{"formula": "Zn0.75Cd0.25TiO3", "sg": "R-3", "case": "configurationally random alloy", "xc": "HSE06", "gaps to the conduction edge at other points (near k = (0, 0.29, 0.14)) [eV]": 4.85, "gaps to the conduction edge at other points (near k = (0.13, 0.11, 0.35)) [eV]": 4.97, "gaps to the conduction edge at other points (near k = (0, 0, 0.52)) [eV]": 5.11, "gaps to the conduction edge at other points (Γ) [eV]": 5.12}